Calculated properties

With TASK on r2SCAN geometries, we obtain for Ge-site-doped SiGe (F-43m) with 7.3×10²⁰ Mn atoms per cm³ (3.12% of that sublattice) (ordered alloy, periodic array of neutral dopants, at the undoped r2SCAN lattice, no spin-orbit coupling) (remark: not checked against measurements) a calculated band gap of the undoped host of 1.106 eV.